Computed values

r²SCAN+U run on Rb3Na2UF9 (P-3m1) finished: site-resolved magnetic moment (U) = 1.66 Bohr magnetons
r²SCAN+rVV10 run on tetragonal BiOBr (P4/nmm) finished: effective mass of holes in the a–b plane = 0.87 m0, hole effective mass along the c axis = 4.3 m0
r²SCAN+U run on YTi(PO4)2 (C2) finished: electron occupation of the 2p subshell per oxygen atom = 5.0, occupied O 2p band centre relative to the VBM = -4.95 eV
r²SCAN run on SrCu4Au3O12 (Im-3) finished: net magnetization = 0.049 T, spin polarisation at the Fermi level = -54 %
r²SCAN+rVV10 run on Cd2MnTe3 (P3m1) finished: calculated minimum direct energy gap = 1.57 eV, calculated electronic band gap Eg with SOC included = 1.38 eV
r²SCAN run on RuPdAs (F-43m) finished: L* = 75, a* value = 2, CIELAB b* = 5, CIELAB chroma C* = 5
r²SCAN run on Ho6Co2Al (Immm) finished: total magnetic moment without the 4f contribution = 0.00 μB per formula unit
r²SCAN+rVV10 shifted to the HSE06 gap run on PbHg2S2I2 (P4/mbm) finished: ordinary index no at 589 nm (E ⊥ c) = 2.97, refractive index along the c axis at 589 nm = 2.89
r²SCAN run on AuZn5Ga2 (Cm) finished: imaginary part of the interband dielectric function at 3 eV = 14, imaginary part of the interband dielectric function at 5 eV = 3.3
r²SCAN+U run on Ba2CoRuO6 (Cm) finished: effective density of states at the valence band edge at 300 K = 5.5e+20 cm^-3, energy separation to the next valence band of the same spin = 0.02 eV, energy offset to the valence-band maximum of the other spin channel = 0.23 eV
HSE run on FrRbTl2Cl8 (I-4) finished: calculated band gap = 3.84 eV
r²SCAN run on SrPdCu2 (Pmmn) finished: bandwidth of hyperbolic dispersion = 0.00 eV, average interband contribution to Im(ε) in the 800–2500 nm range = 25